Computed values

## TiZrHfY in Cm
AM05 results
V/N: 22.6 Å3/atom

## zinc metastannate in C2/m
SCAN results
V/N: 12.6 Å3/atom

## In₃AsP₂ in Cmc2₁
DFT-PBEsol results
V/N: 26.3 Å3/atom

## ordered InSe₀.₅S₀.₅ in R3m
MACE-MPA-0+D3(BJ) (machine-learned potential) results
V/N: 28.7 Å3/atom

## InGaSe3 in R3m
PBE+D4 results
V/N: 25.3 Å3/atom

## SiGe3O8 in C2
DFT-PBEsol results
V/N: 14.7 Å3/atom

## ordered Mg₀.₂₅Zn₀.₇₅Te in P6₃mc
DFT-PBE results
V/N: 30.8 Å3/atom

## Sc2O2Se in I4/mmm
MACE-MPA-0 (machine-learned potential) results
V/N: 14.9 Å3/atom

## ordered Hf₀.₅Ti₀.₅Si₂ in F222
DFT-PBEsol results
V/N: 14.8 Å3/atom

## Li2MgBi in P4/mmm
DFT-PBE results
V/N: 21.3 Å3/atom

## GaAlMg₃O₆ in Cm
DFT-PBEsol results
V/N: 10.9 Å3/atom

## ordered Sc₀.₅Al₀.₅N in C2/m
SevenNet-0 (machine-learned potential) results
V/N: 10.2 Å3/atom

## Al₃PdNi₂Y₃ in P6̄
DFT (r2SCAN) results
V/N: 18.6 Å3/atom

## MnFeCo5Ni in P4/mmm
DFT-PBEsol results
V/N: 10.4 Å3/atom

## ordered NiGa₀.₅Al₀.₅ in Fm3̄m
DFT-PBEsol results
V/N: 11.8 Å3/atom

## OsPtO4 in Cmmm
RPBE results
V/N: 11.4 Å3/atom